Computed values

According to DFT-r2SCAN, substitutional Re on the Ir site in CuAu-type NbIr (1 in every 16 substituted) has a cell length a of 2.872 Å, a lattice parameter c of 3.851 Å, an average distance from the dopant site to its 12 nearest neighbors of 2.840 Å and a relative change in volume per atom of 0.322 %.
At the DFT-r2SCAN level, Ti2NbRu6Al3 (C2/m) shows a cell length a of 7.452 Å, a lattice constant b of 12.91 Å and a lattice parameter c of 4.305 Å.
At the DFT-r2SCAN level, substitutional Ag on the Ir site in monoclinic Y2IrSi2 (C2/m, no. 12) (1 in every 6 substituted) shows a cell length a of 10.58 Å, a lattice constant b of 4.229 Å, a lattice parameter c of 10.08 Å, an average distance from the dopant site to its 4 nearest neighbors of 2.617 Å and a relative change in volume per atom of 0.854 %.
At the DFT-r2SCAN level, substitutional As on the Sn site (site 1 of 4) in monoclinic ordered Sn0.4Si0.6 (Cm, no. 8) (1 in every 12 substituted) shows a cell length a of 13.79 Å, a lattice constant b of 4.137 Å, a lattice parameter c of 10.18 Å, an average distance from the dopant site to its 4 nearest neighbors of 2.491 Å and a relative change in volume per atom of -1.560 %.
At the DFT-PBEsol level, triclinic SbTeS (P-1, no. 2) shows a cell length a of 4.097 Å, a lattice constant b of 6.457 Å, a lattice parameter c of 7.364 Å, a calculated density of 5.581 g cm⁻³, a mean nearest-neighbor separation of 2.558 Å and an average distance between S and its 3 nearest neighbours of 2.671 Å.
At the DFT-r2SCAN level, substitutional Nb on the Ti site (next to 6 Ge) in hexagonal Ti3SiGe2 (P63/mmc, no. 194) (1 in every 18 substituted) shows a cell length a of 3.581 Å, a lattice parameter c of 18.63 Å, an average distance from the dopant site to its 6 nearest neighbors of 2.611 Å and a relative change in volume per atom of 0.277 %.
According to DFT-r2SCAN, substitutional Y on the Nb site in AlB2-type niobium diboride (P6/mmm, no. 191) (4.17% Y substitution) has a cell length a of 3.106 Å, a lattice parameter c of 3.348 Å, an average distance from the dopant site to its 12 nearest neighbors of 2.494 Å and a relative change in volume per atom of 0.984 %.
At the DFT-r2SCAN level, substitutional S on the Sb site in cubic AuSnSb (P213, no. 198) (1 in every 8 substituted) shows a cell length a of 6.663 Å, an average distance from the dopant site to its 4 nearest neighbors of 2.697 Å and a relative change in volume per atom of -1.137 %.
At the DFT-PBEsol level, triclinic Ge2Bi2Te5 (P1, no. 1) shows a cell length a of 7.455 Å, a lattice constant b of 7.500 Å and a lattice parameter c of 11.25 Å.
According to DFT-r2SCAN, trigonal Ba6NiCu (P-31c, no. 163) has a cell length a of 7.848 Å and a lattice parameter c of 15.08 Å.
According to DFT-r2SCAN, Cd substituting for In (8-fold site) in La3Zn8In3 (C2/m) (1 in 6) has a cell length a of 14.39 Å, a lattice constant b of 9.641 Å, a lattice parameter c of 4.506 Å, an average distance from the dopant site to its 2 nearest neighbors of 2.682 Å and a relative change in volume per atom of -0.406 %.
At the DFT-r2SCAN level, tetragonal MoPd7 (I4/mmm, no. 139) shows a cell length a of 3.919 Å, a lattice parameter c of 15.51 Å, a calculated density of 11.72 g cm⁻³, a mean nearest-neighbor separation of 2.723 Å and a minimum distance between any two atoms of 2.707 Å.